{"formula": "monoclinic La2YAg", "sg": "C2/m", "case": "neutral silver vacancy defect, 32-atom cell, from the pure elements", "xc": "PBEsol", "formation energy [eV]": 1.3}
{"formula": "orthorhombic Ca2Ir2Ni", "sg": "Immm", "case": "(100) surface plane, 6.5 Å film", "xc": "LDA", "work function φ [eV]": 3.1}
{"formula": "monoclinic Cu2I3", "sg": "Cc", "case": "(010) surface plane, 18.4 Å film", "xc": "PBEsol", "DOS within ~0.2 eV of E_F [states/eV per atom]": 0.858}
{"formula": "tetragonal MgInAl", "sg": "P4/nmm", "case": "(100) surface plane, 6.2 Å film", "xc": "r2SCAN", "mean NN distance [angstrom]": 2.932, "geometric slab thickness excluding atomic radii [angstrom]": 5.114, "shortest interatomic contact [angstrom]": 2.818}